NiMnSe2 (R3m, no. 160), atomically thin sheet, number of layers: 1 | rev-vdW-DF2 | ΔEf -0.23 eV per atom
In3Sb2P (I-4m2) | GGA-PBE | ΔEf -0.10 eV per atom